tetragonal YZr4N4 [I4/m], (110) face
functional: r2SCAN
electron work function: 2.52 eV

Zr4CoPd [P4/mcc], (110) surface, no spin
functional: r2SCAN
electron work function: 3.25 eV

orthorhombic LaMg5Zn2 [Immm], (121) face
functional: r2SCAN
electron work function: 3.68 eV

YPtAs [P63/mmc], (10-14) surface
functional: r²SCAN+rVV10
electron work function: 3.93 eV

rhombohedral ScZrN2 [R-3m], (10-14) face
functional: r2SCAN
electron work function: 2.05 eV

La6Ir3Pd [P21/m], (10-2) surface
functional: r2SCAN
electron work function: 2.81 eV

hexagonal W2Ni3Si [P6_3/mmc], (10-10) face
functional: r2SCAN
electron work function: 4.93 eV

tetragonal Ca2Pd7ZnP3 [I-4m2], (116) face
functional: r2SCAN
electron work function: 4.27 eV

cubic Lu3HgN [Pm-3m], (211) face
functional: r2SCAN
electron work function: 3.25 eV

hexagonal Sc5Ir3 [P6_3/mcm], (10-12) face
functional: r2SCAN
electron work function: 3.39 eV

rhombohedral Hf3Zr9O4 [R32], (10-14) face
functional: r2SCAN
electron work function: 3.43 eV

Nb3Mo7 [C2/m], (510) surface
functional: r²SCAN+rVV10
electron work function: 4.58 eV

tetragonal Zr2Al [I4/mcm], (310) face
functional: r2SCAN
electron work function: 3.82 eV

orthorhombic Mg6GaSn2 [Immm], (001) face
functional: r2SCAN
electron work function: 4.30 eV

orthorhombic HfRhSi [Pnma], (210) face
functional: r2SCAN
electron work function: 4.46 eV

tetragonal HfNb4Sb4 [I4/m], (210) face
functional: r2SCAN
electron work function: 4.63 eV